First-principles data

Task: estimate the LDA result for neutral Ga_{i} in Ga3AgAu4Ca2 [#115] (30-site supercell).
Answer: density of states N(E) averaged over approximately E_F ± 0.4 eV 0.388 states/eV per atom

Q: What does r²SCAN give for Mg8Sb3AsN2 [#38]?
A: The density of states N(E) averaged over approximately E_F ± 0.4 eV is 0.389 states/eV per atom and the ΔH_mix relative to Mg4Sb2N (I4/mmm) and Mg4As2N (I4/mmm) is 12.10 meV/atom.

Q: What does HSE give for MoN [#194]?
A: The density of states N(E) averaged over approximately E_F ± 0.4 eV is 0.301 states/eV per atom.

Task: estimate the r2SCAN+SOC result for Tl_{Al} in AlCo2Si2 [#164] (sublattice concentration 1/6).
Answer: density of states N(E) averaged over approximately E_F ± 0.4 eV 0.325 states/eV per atom

Task: estimate the r²SCAN result for In2PdHf [#123].
Answer: density of states N(E) averaged over approximately E_F ± 0.4 eV 0.383 states/eV per atom

Task: estimate the vdW-DF-cx result for neutral O_{i} in In2BNP2 [#156] (24-site supercell).
Answer: density of states N(E) averaged over approximately E_F ± 0.4 eV 0.095 states/eV per atom

Task: estimate the GGA-PBEsol result for Ta_{Zr} in ZrScP2 [#166] (sublattice concentration 1/7).
Answer: density of states N(E) averaged over approximately E_F ± 0.4 eV 0.371 states/eV per atom

Task: estimate the HSE result for Ni6ScP4 [#187].
Answer: density of states N(E) averaged over approximately E_F ± 0.4 eV 0.294 states/eV per atom

Task: estimate the LDA result for Br substituting for B in AlB2-type HfB2 [P6/mmm] (1 in 16) (remark: doubtful: the cell, or its vacuum, may be too small for this result).
Answer: density of states N(E) averaged over approximately E_F ± 0.4 eV 0.200 states/eV per atom

Task: estimate the BLYP result for Ca substituting for Sr in Sr2MgAg3Bi4 [C222] (1 in 6).
Answer: density of states N(E) averaged over approximately E_F ± 0.4 eV 0.161 states/eV per atom

Task: estimate the r²SCAN result for Al_{Fe} in NiCo8Fe [#6] (sublattice concentration 1/4).
Answer: density of states N(E) averaged over approximately E_F ± 0.4 eV 0.825 states/eV per atom, spin polarization P close to the Fermi level -68.70 %, total spin magnetic moment of the cell 66.83 Bohr magnetons and largest on-site spin moment 2.865 Bohr magnetons

Task: estimate the rVV10 result for In_{Al} in AlPu3 [#99] (sublattice concentration 1/8).
Answer: density of states N(E) averaged over approximately E_F ± 0.4 eV 2.337 states/eV per atom, spin polarization P close to the Fermi level -0.61 %, total spin magnetic moment of the cell 0.199 Bohr magnetons and largest on-site spin moment 3.822 Bohr magnetons